DFT results

- bulk InP (F-43m) in which 1.56% of the indium sites are occupied by carbon (impurity density 3.1×10²⁰ cm⁻³), neutral dopant superlattice, lattice fixed at the undoped r2SCAN+rVV10 value, 3m site, without SOC: DFT-r2SCAN (remark: not checked against measurements; another form is close in energy, and other methods may prefer it) doping-induced shift of the lowest level of the split conduction band edge (minority spin) -0.177 eV, spectral weight of the lowest component of the split conduction band minimum in the minority-spin channel 61 %, energy shift on doping of the second-lowest component of the split conduction band minimum in the minority-spin channel 0.044 eV, minority-spin spectral weight of the second-lowest level of the split conduction band edge 17 %, doping shift of the third-lowest level of the split conduction-band edge in the minority-spin channel 0.427 eV, spectral weight of level 3 (third-lowest in energy) of the split conduction band edge, minority spin 18 %